Simulation summary

Calculations on an isolated slab with 5 metal-atom layers built from bulk P42/nmc HfO2 in the (101) orientation (indexed on a 3.6 × 3.6 × 5.2 Å cell, at -1.5% biaxial strain, bare) with r2SCAN+rVV10 (remark: not checked against measurements) yield a mean d(M–O_3c) at the surface of 2.20 Å, an average Bader charge on surface O atoms bonded to 3 cations of -1.34 e, a mean d(M–O_4c) at the surface of 2.18 Å and an average Bader charge on surface O atoms bonded to 4 cations of -1.34 e. Calculations on gaseous Ru(acac)3 (name: tris(acetylacetonato)ruthenium) with binary-encounter-Bethe (BEB) theory on Hartree-Fock orbitals with an ωB97M-V threshold (remark: not checked against measurements; Hartree-Fock's electronic state may differ from DFT's) yield a maximum total electron ionization cross section σ_max of 46.6 Å² and a peak position of the electron-impact ionization cross section of 83 eV. Calculations on an ordered monolayer of the phosphonic acid C8H19O3P (R-PO(OH)2 → RPO3H* + ½ H2, R = octyl) on unmodified iridium (111) (5.24 molecules per nm², 1 per cell) with rev-vdW-DF2 (remark: not checked against measurements) yield a Φ_bare of 5.79 eV. With transition-state theory on optB88-vdW//r2SCAN+rVV10, we obtain for the reaction Mo(CO)6 → Mo(CO)5* + CO at a full inhibitor layer of butyl(dimethylamino)dimethylsilane (bound by SiMe2(nBu)(NMe2) + H* → SiC6H15* + C2H7N; 2.7 per nm²) on amorphous Al2O3 with 7.2×10¹⁴ OH/cm² (1.11 nm² cell, gas at 10 Pa) (remark: not checked against measurements; from a constrained structure, not a true saddle; one patch of a glass that a learned potential made; the final products' energy is unknown; the slab has a lower form; with estimated vibrations) a log10 of the site-normalised net rate (s⁻¹) at 150 °C, parallel reactions not considered of -63.1, a log10 of the site-normalised net rate (s⁻¹) at 250 °C, parallel reactions not considered of -51.1 and a log10 of the site-normalised net rate (s⁻¹) at 350 °C, parallel reactions not considered of -42.9. With RPBE, we obtain for AlRu [#221] (in tension along [111], other stresses relaxed) (remark: not checked against measurements; in r2SCAN an instability sets in before the peak) a critical engineering strain ε_c at peak tensile stress of 17.5 %. With r2SCAN+rVV10, we obtain for tBuNH2 adsorbed on bare Rh(111) (coverage 1.01 per nm², intact) a net Bader charge of the adsorbate of 0.17 e and an adsorbate-induced work function change of -1.36 eV. With rev-vdW-DF2, we obtain for the ruthenium (10-15) surface with adsorbed BH (1.35 nm² cell) (remark: lies above a mixture of thinner and denser layers in rev-vdW-DF2) a work function Φ at 8.9 nm⁻² of 5.30 eV and a mean atoms-in-molecules (Bader) net charge per adsorbate at 8.9 per square nanometre of -0.08 e. With DFT (r2SCAN), we obtain for Sc on Al's site next to interstitial H in wurtzite AlN [P63mc] (charge -1, Cs symmetry, local vibrational mode: the 2nd highest of 3) a harmonic frequency shift on replacing the defect's hydrogen with deuterium of -432.0 cm^-1 and a ν(H)/ν(D) (harmonic, H → D at the defect) of 1.387.